First-principles data

DFT-PBEsol run on ordered W0.2Mo0.8Rh (space group P4/mmm), rhodium-site palladium (site 3 of 3), Pd doping level: 5% finished: density of states within about 0.4 eV of the Fermi level = 0.653 states/eV per atom
r²SCAN+rVV10 run on Zr5Si2As (space group Fmmm), neutral nitrogen interstitial, 32-atom host supercell finished: density of states within about 0.4 eV of the Fermi level = 0.660 states/eV per atom
rMS-RPBEl run on MnPd6In (space group P4/mmm) finished: density of states within about 0.4 eV of the Fermi level = 0.793 states/eV per atom, spin polarisation near the Fermi level = -1.67 %, largest spin moment on one atom = 4.039 μB
DFT-r2SCAN run on Zr6TiBi2 (space group P31m), neutral zirconium antisite on the bismuth site, 27-atom host supercell finished: density of states within about 0.4 eV of the Fermi level = 0.807 states/eV per atom
r²SCAN+rVV10 run on Ni2In-type MnCoGe, cobalt-site gold, 1 of 12 replaced finished: density of states within about 0.4 eV of the Fermi level = 0.450 states/eV per atom, spin polarisation near the Fermi level = -14.07 %, largest spin moment on one atom = 3.728 μB
WC run on Ca2Pt3PdAl4 (space group P-4m2), platinum-site gold (4-fold site), 1 of 12 replaced finished: density of states within about 0.4 eV of the Fermi level = 0.488 states/eV per atom
rMS-RPBEl run on D022 niobium trialuminide (space group I4/mmm), niobium-site nickel, 1 of 9 replaced finished: density of states within about 0.4 eV of the Fermi level = 0.191 states/eV per atom
HISS run on L12 Ni3Sn (space group Pm-3m) finished: density of states within about 0.4 eV of the Fermi level = 0.438 states/eV per atom
GAM run on ScZn2Ga (space group P4/mmm), Pb substituting for Ga, 1 in 8 finished: density of states within about 0.4 eV of the Fermi level = 0.538 states/eV per atom
r²SCAN+rVV10 run on Pd3NiSe8 (space group C2/m), selenium-site sulfur (site 2 of 3), 1 of 24 replaced finished: density of states within about 0.4 eV of the Fermi level = 0.385 states/eV per atom
DFT-r2SCAN run on BaSr3Ag4As2Sb2 (space group Cm) finished: density of states within about 0.4 eV of the Fermi level = 0.048 states/eV per atom, energy of mixing from Ba2Ag2AsSb and Sr2Ag2AsSb in the P-6m2 structure = 3.798 meV/atom
optB88-vdW run on YCo2Ga2 (space group I4/mmm), yttrium-site lutetium, 1 of 5 replaced finished: density of states within about 0.4 eV of the Fermi level = 0.692 states/eV per atom
DFT-r2SCAN run on RuCoAl2 (space group Pmm2), neutral C interstitial, 24-atom cell finished: density of states within about 0.4 eV of the Fermi level = 0.373 states/eV per atom
DFT (LDA) run on IrRh6Zn (space group P4/mmm) finished: density of states within about 0.4 eV of the Fermi level = 1.086 states/eV per atom
GAM run on HfTaB4 (space group P6/mmm), neutral vacant tantalum site, 54-atom host supercell finished: density of states within about 0.4 eV of the Fermi level = 0.169 states/eV per atom
HSE12s run on TiTaAl4 (space group I-4m2) finished: density of states within about 0.4 eV of the Fermi level = 0.391 states/eV per atom
DFT-r2SCAN run on Ti4MoAl3 (space group Cm), neutral Ti-on-Al antisite (next to 3 Al, 2 Mo and 7 Ti), 32-atom cell finished: density of states within about 0.4 eV of the Fermi level = 0.823 states/eV per atom
DFT-HSE06 run on PtZn2Al (space group P63/mmc) finished: density of states within about 0.4 eV of the Fermi level = 0.193 states/eV per atom
DFT-HSE06 run on MnAl12 (space group Im-3), Si substituting for Mn, 1 in 4 finished: density of states within about 0.4 eV of the Fermi level = 0.331 states/eV per atom
DFT-PBEsol run on WNi2Pt4Cu5 (space group Cm) finished: density of states within about 0.4 eV of the Fermi level = 0.559 states/eV per atom, energy of mixing from WPt6Cu5 and WNi6Cu5 in the Cmmm structure = -6.409 meV/atom
DFT-r2SCAN run on Ca2Ag7Al3 (space group P2/m), neutral silver antisite on the aluminum site (next to 7 Ag and 1 Al), 24-atom host supercell finished: density of states within about 0.4 eV of the Fermi level = 0.382 states/eV per atom
DFT-PBEsol run on Sn3Ge3Si8 (space group P1), neutral Si vacancy (site 1 of 8), 42-atom cell finished: density of states within about 0.4 eV of the Fermi level = 0.162 states/eV per atom
DFT-r2SCAN run on L12 TiPt3, titanium-site molybdenum, 1 of 8 replaced finished: density of states within about 0.4 eV of the Fermi level = 0.625 states/eV per atom, spin polarisation near the Fermi level = 25.81 %, net spin moment of the cell = 2.88 μB, largest spin moment on one atom = 1.733 μB
vdW-DF run on A15 Mo3Ir finished: density of states within about 0.4 eV of the Fermi level = 1.124 states/eV per atom
rMS-RPBEl run on Ga3B5N4As4 (space group Cm), neutral arsenic antisite on the gallium site (next to 1 N), 32-atom host supercell (remark: doubtful) finished: density of states within about 0.4 eV of the Fermi level = 0.089 states/eV per atom
r²SCAN+SOC run on CaPdAgZn (space group R3m), palladium-site platinum, 1 of 8 replaced finished: density of states within about 0.4 eV of the Fermi level = 0.376 states/eV per atom
DFT-PBEsol run on RuCoAl (space group F-43m), neutral aluminum antisite on the ruthenium site, 24-atom host supercell finished: density of states within about 0.4 eV of the Fermi level = 0.982 states/eV per atom, spin polarisation near the Fermi level = -3.24 %, net spin moment of the cell = 15.41 μB, largest spin moment on one atom = 1.602 μB
DFT-HSE06 run on MgRh2Ni (space group I-4m2), neutral nitrogen interstitial, 32-atom host supercell (remark: doubtful: the average over energy may be far from the value at the Fermi level itself, and can even change the other way) finished: density of states within about 0.4 eV of the Fermi level = 0.655 states/eV per atom
DFT-PBEsol run on ordered Zr3In0.5Al0.5 (space group Pm-3) finished: density of states within about 0.4 eV of the Fermi level = 1.110 states/eV per atom
DFT-r2SCAN run on Ta6AuSb (space group P-4m2) finished: density of states within about 0.4 eV of the Fermi level = 0.873 states/eV per atom
OFR2 run on Sc2Ag3 (space group I4/mmm), neutral scandium antisite on the silver site (next to 6 Ag and 8 Sc), 25-atom host supercell finished: density of states within about 0.4 eV of the Fermi level = 0.792 states/eV per atom
DFT-r2SCAN run on HfZrMoRh (space group P4mm), neutral vacant hafnium site, 32-atom host supercell finished: density of states within about 0.4 eV of the Fermi level = 0.767 states/eV per atom